Simulation summary

r²SCAN+U predicts that SrCr(PO4)2 [C2/m] has a magnitude of e²qQ/h at the Cr site of 24.9 MHz, a highest nuclear quadrupole resonance frequency of chromium of 13.4 MHz, a zz component of the P electric-field-gradient tensor in its principal axis system of -2.76 ×10²¹ V/m² and a (V_xx − V_yy)/V_zz at the P site of 0.62.
r²SCAN+U predicts that Bi2AlCrO6 [R3] has a ΔE_hull of 39 meV/atom, a density of 8.52 g cm⁻³ and a formation energy with SOC of -2.006 eV atom⁻¹.
DFT (r2SCAN) predicts that La3NS3 [#62] has a number of 5d electrons per lanthanum atom in filled states of 1.7, a centroid of the occupied La 5d PDOS (E_VBM = 0) of -2.69 eV, a number of 4f electrons per lanthanum atom in filled states of 0.2, a centroid of the occupied La 4f PDOS (E_VBM = 0) of -1.07 eV, a number of 2p electrons per nitrogen atom in filled states of 3.9 and a centroid of the occupied N 2p PDOS (E_VBM = 0) of -0.81 eV.
r²SCAN+rVV10 gives Cs3AgSe2 [#167] a calculated E_g^dir of 2.21 eV.